Simulation summary

alpha-gallium(III) nitride, point defect Cr(Ga), charge 0, spin 3/2, about C1 symmetry, nucleus: Ga with 4 N at 1.94 to 1.96 Å, 3.16 Å from the atom with the most spin
functional: HSE06
remark: the isotropic part lacks core polarization
⁶⁹Ga A-tensor eigenvalue of least magnitude: 16.4 MHz
⁶⁹Ga A-tensor eigenvalue of intermediate magnitude: 16.6 MHz
largest-magnitude principal value of the ⁶⁹Ga hyperfine tensor: 19.7 MHz

β-gallia, C(O)-F(O) associate, charge 0, spin 1/2, on the O site with 3 Ga at a mean 1.91 Å and the O site with 3 Ga at a mean 1.87 Å, about C1 symmetry, nucleus: Ga with 1 C at 1.87 Å and 3 O at 1.87 to 1.90 Å, 1.87 Å from the atom with the most spin
functional: HSE06
remark: this charge is never the stable one; the isotropic part lacks core polarization
⁶⁹Ga A-tensor eigenvalue of least magnitude: -171 MHz
⁶⁹Ga A-tensor eigenvalue of intermediate magnitude: -189 MHz
largest-magnitude principal value of the ⁶⁹Ga hyperfine tensor: -194 MHz